Calculated properties

Q: What does optB88-vdW give for AlNbCSi (space group R3m) (on the lattice of VNbCSi)?
A: The average DOS within approximately ±0.2 eV of the Fermi level is 0.301 states/eV per atom and the Fermi velocity averaged over the Fermi surface is 5.753 10⁵ m/s.

Q: What does r2SCAN meta-GGA give for cubic Au2LiZr (space group Fm-3m, cubic) (under an applied pressure of 2 GPa)?
A: The average DOS within approximately ±0.2 eV of the Fermi level is 0.636 states/eV per atom and the Fermi velocity averaged over the Fermi surface is 5.319 10⁵ m/s.

Q: What does DFT (PBEsol) give for tetragonal ClCuINa (space group P4/mmm, tetragonal)?
A: The average DOS within approximately ±0.2 eV of the Fermi level is 0.123 states/eV per atom.

Task: estimate the DFT-LDA result for tetragonal AlCo (space group P4/nmm, tetragonal).
Answer: average DOS within approximately ±0.2 eV of the Fermi level 1.073 states/eV per atom, Fermi velocity averaged over the Fermi surface 2.106 10⁵ m/s, spin polarization P close to the Fermi level -42.94 % and largest single-site spin moment (m_max) 0.863 μ_B

Task: estimate the DFT (PBEsol) result for tetragonal AuSe2Tl (space group I-4m2, tetragonal) (lattice parameters set to AgTlSe2 values).
Answer: average DOS within approximately ±0.2 eV of the Fermi level 0.575 states/eV per atom and Fermi velocity averaged over the Fermi surface 5.146 10⁵ m/s

Q: What does DFT (PBEsol) give for monoclinic Ag4CuNiSn2 (space group Pm, monoclinic)?
A: The average DOS within approximately ±0.2 eV of the Fermi level is 0.397 states/eV per atom.

As measured, Li (Im-3m) has a shear modulus of 4.2 GPa (β (bcc, A2)), a Young's modulus of 11.7 GPa (bcc), a C11 of 13.5 GPa (cubic, single crystal, 298 K, adiabatic) and a C12 of 11.3 GPa (single crystal, 298 K).
Q: What does r²SCAN+D3(BJ) give for cubic Li (space group Im-3m, cubic)?
A: The average DOS within approximately ±0.2 eV of the Fermi level is 0.435 states/eV per atom, the Fermi velocity averaged over the Fermi surface is 9.265 10⁵ m/s, the G_VRH is 4.35 GPa, the Hill Young's modulus E_H is 11.81 GPa, the elastic constant C11 is 15.06 GPa and the elastic constant C12 is 13.39 GPa.

Q: What does DFT (PBEsol) give for trigonal CMo3N3Ru (space group P3m1, trigonal)?
A: The average DOS within approximately ±0.2 eV of the Fermi level is 0.629 states/eV per atom.

Task: estimate the DFT-LDA result for trigonal Au2Ge2Te5 (space group P-3m1, trigonal) (remark: doubtful).
Answer: average DOS within approximately ±0.2 eV of the Fermi level 0.398 states/eV per atom

Task: estimate the DFT (PBEsol) result for trigonal AsGa2N (space group P3m1, trigonal) (+1.2% isotropic strain within the (0001) plane).
Answer: average DOS within approximately ±0.2 eV of the Fermi level 0.137 states/eV per atom, strain energy 2.796 meV atom⁻¹ and mean biaxial stress (tension positive) 2.232 GPa

Task: estimate the DFT (PBEsol) result for monoclinic Ge2NiPd (space group P21/m, monoclinic).
Answer: average DOS within approximately ±0.2 eV of the Fermi level 0.314 states/eV per atom

Task: estimate the DFT (PBEsol) result for hexagonal AgCo (space group P-6m2, hexagonal) (-1% isotropic strain within the (11-20) plane).
Answer: average DOS within approximately ±0.2 eV of the Fermi level 1.178 states/eV per atom, Fermi velocity averaged over the Fermi surface 2.945 10⁵ m/s, spin polarization P close to the Fermi level -74.29 %, largest single-site spin moment (m_max) 1.734 μ_B and mean biaxial stress (tension positive) -2.461 GPa

Task: estimate the RPBE result for A15 GeNb3 (-1% isotropic strain within the (110) plane).
Answer: average DOS within approximately ±0.2 eV of the Fermi level 1.302 states/eV per atom

Task: estimate the DFT (PBE) result for tetragonal GeSbScSe2Te2 (space group I-4m2, tetragonal) (+2.4% strain applied along the [001] axis) (remark: doubtful).
Answer: average DOS within approximately ±0.2 eV of the Fermi level 0.192 states/eV per atom

Task: estimate the rev-vdW-DF2+U result for tetragonal MoO5W (space group I4mm, tetragonal) (under an applied pressure of 9 GPa).
Answer: average DOS within approximately ±0.2 eV of the Fermi level 0.420 states/eV per atom

Task: estimate the DFT (PBE) result for hexagonal MoReTe4 (space group P-6m2, hexagonal).
Answer: average DOS within approximately ±0.2 eV of the Fermi level 0.654 states/eV per atom